DFT results

bilayer of MoSiGeN4 (N-Si-N-Mo-N-Ge-N from the bottom) on MoSi2N4 sliding from AbBcBbA BaAcAaB to AbBcBbA CbBaBbC stacking, sites lettered from the bottom, anions in capitals, strained to a common lattice; r²SCAN+rVV10 (remark: not checked against measurements); lattice constant: 2.915 Å; biaxial strain of the MoSi2N4 layer: 0.85 %; biaxial strain of the MoSiGeN4 (N-Si-N-Mo-N-Ge-N from the bottom) layer: -0.91 %; magnitude of the electrostatic potential step across a lone MoSiGeN4 layer on this lattice: 0.579 V; change in the electrostatic potential step (vacuum above minus below): -1.2 mV; switchable 2D polarization (half the magnitude of the change in the vertical dipole per area): 0.005 pC/m
first intermediate in the aqueous oxidation of the Si-Si bond of Si(AsH2)(SiH3)(OH)-SiH3 (a cluster model of silicon with arsenic) by H2O2, 3 further explicit waters, etchant at 1 mol/L, multistep oxidation; at this point: adduct; B3LYP-D4/C-PCM; Si-Si distance (bond to the leaving group): 2.353 Å
Cl-terminated Si(100)-(2×1) (one Cl per dimer atom), Si atom (in Cl2Si; bonded to 2 Cl, and to Cl and Si of the surface) of reacted SiCl2 (turned into Cl3Si (with Cl from the slab, on Si)), coverage 0.85 per nm²; r²SCAN ΔSCF on r²SCAN+rVV10 geometries (remark: not checked against measurements; other products may be lower); core-level Si 2p3/2 binding-energy shift (relative to Si bonded to 2 Cl in gaseous SiCl2): -1.53 eV; initial-state part of the Si 2p3/2 shift (relative to Si bonded to 2 Cl in gaseous SiCl2): 1.01 eV; final-state (screening) part of the Si 2p3/2 shift (relative to Si bonded to 2 Cl in gaseous SiCl2): -2.54 eV
porous low-k organosilicate glass (SiCOH) with two methyl groups per three Si atoms (simulated as Si27C18O45H54), reaction Si-O + CH3OH → Si-OCH3 + H-O of one molecule with one Si-O bond, at the bond with the lowest transition state found; rev-vdW-DF2 on r²SCAN+rVV10 geometries (remark: barely checked against measurements; the glass is a bond-switching model; probably about 0.2 eV too low, to judge by coupled cluster on molecules); activation barrier (from the molecule's lowest state beside the bond): 0.94 eV
hydroxylated hexagonal La2O3(0001) (10.0 OH/nm²), Cl atom (in AlCl; bonded to Al) of the adsorbed product of the step O-H* + O-AlMeCl* → (O)2AlCl* + CH4 (earlier: AlMe2Cl monomer binds at O-H and loses Me as CH4), coverage 0.83 per nm²; PBEsol ΔSCF on r²SCAN+rVV10 geometries (remark: not checked against measurements; one of several forms of this termination; the surface is metastable, as it has a lower form; the product may have lower forms; a little less sure, as it converged slowly); core-level Cl 2p3/2 binding-energy shift (relative to Cl bonded to Al in gaseous AlMe2Cl): -2.79 eV
PH3(ads) on clean Ru(10-10), coverage 1.09 per nm², reacted: split into PH (on Ru) and 2 × H (on Ru), 2 P-H bonds opened; rev-vdW-DF2 (remark: the same calculation in r2SCAN+rVV10 missed its lab check; other products may be lower); reactive adsorption energy from the gas (negative if exothermic): -3.69 eV
β-Si3N4(0001) at surface densities of 6.0 F nm⁻² and 6.0 NH nm⁻², etch step (*N)SiF3 + HF(g) + NH3(g) → *NH + NH3(g) + SiF4(g) (HF breaking the last Si-N back bond, with NH3 as the proton's relay; once the site has reacted with 2 HF), 1.50 nm² cell; transition-state theory on HSE06-D3(BJ)//r²SCAN+rVV10 with a ωB97M-V cluster correction (remark: r2SCAN+rVV10 missed its lab check on barriers); log10 of the rate constant of crossing the barrier in s⁻¹ (from an intermediate, 25 °C): -5.8; log10 of the rate constant of crossing the barrier in s⁻¹ (from an intermediate, 250 °C): 2.3; log10 of the rate constant of crossing the barrier in s⁻¹ (from an intermediate, 600 °C): 6.6
CCHCH2CHC* dissociation to CCHCHCHC* + H* at the (111) surface of platinum; r²SCAN+rVV10//rev-vdW-DF2 (remark: not checked against measurements); reaction energy (each species adsorbed separately): 0.21 eV
Pd(111) (clean surface), Mo atom (bonded to 2 O and 2 Cl, and to Pd of the surface) of intact adsorbed MoO2Cl2, coverage 0.95 per nm²; RPBE ΔSCF on r²SCAN+rVV10 geometries (remark: its lab check passed, but had no case like this; its calibration, in a metal, may not carry over; at best metastable, as a reacted form is lower; less sure for a transition metal in a compound); core-level Mo 3d5/2 binding energy (from the Fermi level, calibrated to one measured line): 229.68 eV
amorphous In-Zn oxide (In:Zn = 1:2), Zn atom (bonded to 4 O; 3.86 Å from the defect) at an O vacancy (charge +2; the missing O was bonded to 1 In and 3 Zn; nearest metals Zn at 2.5 Å, In at 2.8 Å, Zn at 2.9 Å, Zn at 3.0 Å and Zn at 3.1 Å); r2SCAN meta-GGA (remark: such values missed their lab check; a learned potential made the glass); quadrupole coupling C_Q of ⁶⁷Zn: 21.1 MHz; field-gradient asymmetry η: 0.07
Ni at the Σ13 (510)[001] symmetric tilt grain boundary in bcc Mo, substituting on the most compressed Mo site, one solute atom per 0.76 nm²; r2SCAN meta-GGA (remark: this method missed its lab check); segregation energy from a substitutional site in bulk Mo (negative if bound): -0.57 eV
W2C (ditungsten carbide) (space group P-31m, trigonal), tin diffusion by exchange with a vacancy, on W's site, paired with a vacancy of W; PBEsol on r²SCAN geometries (remark: not checked against measurements; the host rearranges differently round the pair and the lone vacancy); solute-vacancy binding energy (positive if they attract): 1.38 eV
amorphous In-Ga-Zn oxide (In:Ga:Zn = 5:1:3), O atom (bonded to 4 In; 3.06 Å from the defect) at an O vacancy (charge 0; the missing O was bonded to 2 In, 1 Ga and 1 Zn; nearest metals In at 1.7 Å, In at 1.9 Å, Zn at 2.6 Å, Ga at 3.2 Å and Ga at 3.3 Å); HSE06 on r²SCAN geometries (remark: such values missed their lab check; a learned potential made the glass; the sign means little, as η is near 1); quadrupole coupling C_Q of ¹⁷O: 1.75 MHz
Mo2C (dimolybdenum carbide) (space group Pbcn, orthorhombic), bound F–vacancy pair, with the vacancy on the C site,, F next to 4 Mo and 2 C; r2SCAN meta-GGA; shortest F-Mo distance: 2.01 Å; shortest F-C distance: 2.50 Å; distance of F from the nearest ideal Mo site (an occupied one): 1.71 Å; distance of F from the nearest vacated C site: 1.8 Å
hydroxylated m-ZrO2(-111) at a bridging OH coverage of 4.5 nm⁻², N atom (in C4H13N2Si; bonded to 2 C and Si) of the adsorbed product of the step O-H* + SiH(NMe2)3 → O-SiH(NMe2)2* + HNMe2, coverage 0.75 per nm²; r²SCAN ΔSCF on r²SCAN+rVV10 geometries (remark: not checked against measurements; the product may have lower forms); core-level N 1s binding-energy shift (relative to N bonded to 2 C and Si in gaseous SiH(NMe2)3): -0.18 eV; initial-state part of the N 1s shift (relative to N bonded to 2 C and Si in gaseous SiH(NMe2)3): 0.72 eV; final-state (screening) part of the N 1s shift (relative to N bonded to 2 C and Si in gaseous SiH(NMe2)3): -0.90 eV
SF4 on clean monoclinic HfO2(-111), coverage 0.76 per nm², reacted: split into SF3 (on Hf and O) and F (on Hf), 1 S-F bond opened; r²SCAN+rVV10 (remark: not checked against measurements; other products may be lower); reactive adsorption energy from the gas (negative if exothermic): -3.08 eV
reaction Ti(C6H6)2* → Ti(cyclo[CCHCHCHCHCH])(C6H6)* + H* on Si-terminated C54-TiSi2(111) precovered with 1.7 C6H6 per nm², 1.82 nm² cell; harmonic transition-state theory on optB88-vdW//rev-vdW-DF2 (remark: the same calculation in rev-vdW-DF2 missed its lab check on clean surfaces' barriers; the barrier may be too low, as DFT didn't follow the whole path; any barrier to entering the layer is left out; may be too fast, as any rise to the separated fragments isn't counted); log10 of the reaction probability per collision from the gas (300 °C, if the layer doesn't block it): 0.0
(101)-oriented SiO2 in the alpha-cristobalite phase with 4.9 surface F atoms per nm², etch step (*O)2SiF2 + Cl2(g) → (*O)SiClF2 + *OCl (Cl2 breaking the Si-O back bond; once the site has reacted with 1 HF), 1.63 nm² cell; transition-state theory on r²SCAN+rVV10 (remark: this method missed its lab check on barriers; a higher saddle may lie on the way; a lower path may exist); log10 of the rate of crossing the barrier in s⁻¹ (from the gas at 1 Torr, per free site, 25 °C): -39.4; log10 of the rate of crossing the barrier in s⁻¹ (from the gas at 1 Torr, per free site, 250 °C): -21.6; log10 of the rate of crossing the barrier in s⁻¹ (from the gas at 1 Torr, per free site, 600 °C): -12.0; log10 of the rate constant of crossing the barrier in s⁻¹ (from the adsorbed state, 25 °C): -34.1; log10 of the rate constant of crossing the barrier in s⁻¹ (from the adsorbed state, 250 °C): -14.7; log10 of the rate constant of crossing the barrier in s⁻¹ (from the adsorbed state, 600 °C): -4.4
exchange reaction TiI4(g) + GeH4(g) → TiHI3(g) + GeH3I(g); ωB97X-D3(BJ); reaction entropy at 298 K and 1 bar: 41.1 J/(mol K); zero-point contribution to the reaction enthalpy: -1.1 kJ/mol
polar orthorhombic (Pca21) ZrO2 with Al on 6.25% of the cation sites and compensating vacancies on 1.56% of the O sites, with the dopants filling adjacent cation planes in turn, normal to the polar phase's c axis, stress-free, Zr30Al2O63 cell, single domain, axis 1 the long one and 3 along the polarization as counted from fluorite; DFT (PBEsol) (remark: not checked against measurements); piezoelectric constant d33: -2.0 pm/V; piezoelectric constant d31: -3.5 pm/V; piezoelectric constant d32: -2.5 pm/V; piezoelectric constant d15: -3.8 pm/V; piezoelectric constant d24: 10.6 pm/V; piezoelectric constant d33,f of a clamped film (along c): -3.83 pm/V
TiAl3 (titanium trialuminide) (space group I4/mmm, tetragonal), D022 structure, in shear on (001) along [110], other stresses relaxed; r2SCAN meta-GGA (remark: past the first instability in r2SCAN); lowest phonon frequency (over a small supercell's wavevectors without the translations, negative if imaginary, at 21% shear strain): -0.89 THz
slab of Pca2_1 Hf0.5Zr0.5O2(111) in contact on both sides with the (111) surface of short-circuited rhodium electrodes, 6 cation planes thick, ordered alloy, fcc Rh strained to fit the film, abrupt single-domain model, polarization counted from cubic fluorite, with 1/2 O removed and 1/2 N added for each outermost cation at its top interface, polarized away from the top interface; HSE06 band edges on the r²SCAN+rVV10 line-up (remark: this method missed its lab check); electron barrier (interface that the polarization points away from): 2.29 eV; electron barrier (interface that the polarization points toward): 2.60 eV; hole barrier (interface that the polarization points away from): 3.46 eV; hole barrier (interface that the polarization points toward): 3.15 eV
ZnSnO3 in the amorphous state, reaction Sn-O + HF → Sn-F + H-O of one molecule with one Sn-O bond, at one 2.05 Å bond picked for a low transition state, with the attacked Sn bonded to 6 O, and the leaving O to 3 Sn at angles of 109° and 144° to the bond; transition-state theory on r²SCAN+rVV10 (remark: not checked against measurements; a learned potential made the glass; the search is unsure in glasses with a metal; rough, as the saddle's unstable mode wasn't resolved; the attacked bond doesn't fully break; no tunnelling or back reaction); log10 of the rate constant in s⁻¹ (once the molecule is beside the bond, 400 °C): 11.1; log10 of the rate constant in s⁻¹ (once the molecule is beside the bond, 900 °C): 11.8
one adsorbed Ga atom on the bare (110) surface of GaAs; rev-vdW-DF2 (remark: the same calculation in r2SCAN+rVV10 missed its lab check on barriers); hopping diffusion barrier in the easiest direction: 0.131 eV; hopping diffusion barrier in the second easiest direction: 0.457 eV